Calculated properties

[DFT (PBEsol)] ZrSi2-type hafnium disilicide (001) surface, 5.5 Å film: E_vac − EF = 4.39 eV [expt.: HfSi2 (Cmcm): work function = 4.51 eV (298 K)]
[DFT (PBEsol)] monoclinic Se4 Sn1 Ti1 (space group C2/m, no. 12), two-dimensional structure, 1 layer: E_vac − EF = 5.69 eV
[WC] molybdenum diselenide, two-dimensional structure: conduction band minimum below the vacuum level = 3.85 eV
[PBEsol+D3] BiSb (space group R3m), (11-20) surface, 6.7 Å film (remark: doubtful: the gap is so narrow that the bands may be crossed or inverted): computed lowest direct bandgap = 0.261 eV